First-principles data

| Crystal | Symmetry | Method | Result |
|---|---|---|---|
| ScCoSr₂O₅ | P2₁, monoclinic | HSE06 hybrid DFT | max abs(m) in Co atomic spheres 2.81 Bohr magnetons; max abs(m) in O atomic spheres 0.31 Bohr magnetons |
| WCaBO₅ | C2/c, monoclinic | r2SCAN+U | electron effective mass m* 1.90 m0 |
| Sc3O | P6322 | r2SCAN meta-GGA | logarithmic volume derivative of the magnetic moment -0.38; B 91.1 GPa |
| Ir₂SrBaSi₂ | P4mm, tetragonal | r2SCAN+rVV10 | CIELAB lightness L* 69; CIELAB a* -2; b* 12; chroma C* 12 |